MgCd3Zn2O6 (P3m1), ordered P3m1 structure with 12% unlike-atom pairs / MACE-MPA-0 (machine-learned potential) / mean atomic volume 15 A^3/atom
Ti3WCo8 (R3m) / PET-OMat-S (machine-learned potential) / mean atomic volume 12 A^3/atom
Cd2HgS3 (I-4m2), +1% biaxial strain in the (001) plane / LDA / mean atomic volume 24 A^3/atom
HfTa3O8 (C2/m) / PET-OMat-S (machine-learned potential) / mean atomic volume 12 A^3/atom